Q: What does TASK give for SrAcAlTiO6 in F-43m?
A: The computed TASK lowest direct band gap minus fundamental band gap is 0.00 eV.

Q: What does TASK give for chalcopyrite zinc silicon nitride?
A: The computed TASK lowest direct band gap minus fundamental band gap is 0.13 eV.

Task: estimate the TASK result for InAl4N5 in I-4.
Answer: computed TASK lowest direct band gap minus fundamental band gap 0.00 eV

Q: What does TASK give for RhPO4 (rhodium(III) phosphate) in Cmcm?
A: The computed TASK lowest direct band gap minus fundamental band gap is 0.18 eV.

Task: estimate the TASK result for Be3TaN3 in P-6m2.
Answer: computed TASK lowest direct band gap minus fundamental band gap 0.24 eV

Q: What does TASK give for ordered TaCoGe0.5Si0.5 in P-4m2?
A: The computed TASK lowest direct band gap minus fundamental band gap is 0.43 eV.

Q: What does TASK give for ScHfVSiO8 in I-4m2?
A: The computed TASK lowest direct band gap minus fundamental band gap is 0.00 eV.

Task: estimate the TASK result for GaAl3O6 in Ia-3.
Answer: computed TASK lowest direct band gap minus fundamental band gap 0.16 eV

Task: estimate the TASK result for Hf2ZrOs3Ir3Al3 in P3m1.
Answer: computed TASK lowest direct band gap minus fundamental band gap 0.05 eV

Q: What does TASK give for Pt2Sc2O7 in C2/c?
A: The computed TASK lowest direct band gap minus fundamental band gap is 0.12 eV.

Task: estimate the TASK result for CaTaSbO6 in Pna21.
Answer: computed TASK lowest direct band gap minus fundamental band gap 0.12 eV

Task: estimate the TASK result for CaAl4SiN6 in P21.
Answer: computed TASK lowest direct band gap minus fundamental band gap 0.28 eV

Q: What does TASK give for cubic BaSnO3 in Pm-3m?
A: The computed TASK lowest direct band gap minus fundamental band gap is 0.51 eV.

Q: What does TASK give for HfTa2Co2CuInSn2 in P3m1?
A: The computed TASK lowest direct band gap minus fundamental band gap is 0.40 eV.

Q: What does TASK give for AlRhO3 in P63/mmc?
A: The computed TASK lowest direct band gap minus fundamental band gap is 0.13 eV.

Task: estimate the TASK result for Mg2Al4B2O11 in C2/c.
Answer: computed TASK lowest direct band gap minus fundamental band gap 0.00 eV